| Formula | System | Theory | Remark | ¹⁷⁷Hf isotropic hyperfine parameter a_iso [MHz] | ¹⁷⁷Hf anisotropic hyperfine parameter b (A∥ = a + 2b) [MHz] |
|---|---|---|---|---|---|
| monoclinic hafnium(IV) oxide | osmium-on-hafnium substitution (OsHf), charge +1, spin 3/2, about C1 symmetry, nucleus: Hf with 7 O at 2.03 to 2.33 Å, 3.37 Å from the atom with the most spin | DD-PBE0 on HSE06 geometries | hardly checked against measurements for such a metal; the isotropic part lacks core polarization | 7.80 | 0.54 |